## bare (110) face of RuAl, surface Ru atom (bonded to 6 Al and 4 Ru, and to N of the adsorbate; level with the adsorbate-free surface's top heavy atom; one of 2 alike) beside reacted NF3 (split into N (on Al and Ru) and 3 × F (on Al and Ru)), coverage 1.00 per nm²
RPBE ΔSCF on r2SCAN+rVV10 geometries results
remark: its lab check passed, but had no case like this; other products may be lower
core-level Ru 3d5/2 binding-energy shift (relative to the substrate's own line): 0.61 eV

## Ir(111) with one fcc-bound O atom per four top-layer Ir atoms (2×2 periodicity), Ru atom (in C10H9Ru; bonded to 10 C) of the adsorbed product of the step RuCp2 → C10H9Ru* + H* (RuCp2 dissociates at a C-H bond of a ring), coverage 0.98 per nm²
RPBE ΔSCF on r2SCAN+rVV10 geometries results
remark: not checked against measurements; the product may have lower forms; less sure for a transition metal in a compound
core-level Ru 3d5/2 binding-energy shift (relative to Ru bonded to 10 C in gaseous RuCp2, after adding the adsorbate-free surface's work function): -0.27 eV